Computed values

| Compound | Space group | Case | Functional | Remark | Result |
|---|---|---|---|---|---|
| amorphous SiO2 network averaging 1/6 OH group per Si atom (model stoichiometry Si36O75H6) | - | reaction Si-O + H2O → Si-OH + H-O of one molecule with one Si-O bond, attack on the Si of an SiO4 unit at one 1.64 Å bond chosen for a low saddle point, leaving O shared by 2 Si with a bridging angle of 120° | r2SCAN on r2SCAN+rVV10 geometries | barely checked against measurements; the glass is a bond-switching model; probably about 0.2 eV too low, to judge by coupled cluster on molecules | transition-state energy (relative to the free gas and the empty glass) 0.49 eV; activation barrier (from the molecule's lowest state beside the bond) 0.88 eV |
| low-cristobalite SiO2(101) with surface fluorine at an areal density of 4.9 nm⁻² | - | Al atom (bonded to 3 Cl, and to F of the surface) of intact adsorbed AlCl3, surface coverage 0.61 nm⁻² | r2SCAN ΔSCF on r2SCAN+rVV10 geometries | its lab check passed, but had no case like this; its calibration, in a metal, may not carry over | core-level Al 2p3/2 binding energy (from the vacuum level of the adsorbate-free surface, calibrated to one measured line) 81.56 eV |
| bare Co(0001) | - | ordered monolayer of the alkyne C10H18 (R-C≡CH → RCC* + ½ H2, R = octyl), 5.44 molecules per nm², 2 per cell | optB88-vdW on rev-vdW-DF2 geometries | not checked against measurements | reaction energy per molecule (from the uncoated surface and the gas, negative if favourable) -2.63 eV |
| gaseous ReO3Me | - | name: methyltrioxorhenium | binary-encounter-Bethe (BEB) theory on Hartree-Fock orbitals with an ωB97M-V threshold | not checked against measurements; Hartree-Fock's electronic state may differ from DFT's | peak total electron-impact ionization cross section 9.94 Å²; electron energy at the peak of the ionization cross section 95 eV |
| gaseous WO2H(OiPr) | - | name: hydrido(isopropoxo)dioxotungsten | ωB97X-D3(BJ) | - | zero-point energy 3.078 eV |
| the reaction SiH4* + I* → SiH3* + HI* on Mo(111) | - | - | r2SCAN+rVV10//rev-vdW-DF2 | not checked against measurements | reaction energy (each species adsorbed separately) 0.60 eV |
| B2 ScAg | Pm-3m | - | r2SCAN | not checked against measurements | share of the projected density of states at the Fermi level (Sc s orbitals) 4 %; share of the projected density of states at the Fermi level (Sc p orbitals) 9 %; share of the projected density of states at the Fermi level (Sc d orbitals) 65 %; share of the projected density of states at the Fermi level (Ag s orbitals) 3 %; share of the projected density of states at the Fermi level (Ag p orbitals) 14 %; share of the projected density of states at the Fermi level (Ag d orbitals) 5 % |
| bare W(110) | - | C atom (in C6H5S; bonded to H and 2 C, and to 2 W of the surface) of reacted PhSH (split into C6H5S (on W) and H (on W)), coverage 0.88 per nm² | r2SCAN on r2SCAN+rVV10 geometries | other products may be lower | Bader charge of C (ground state) -0.32 e; Bader charge of C (with the core hole, counting its charge) -1.22 e; adsorbate's gain of Bader electrons with the core hole (which overstates the charge transfer) 0.82 |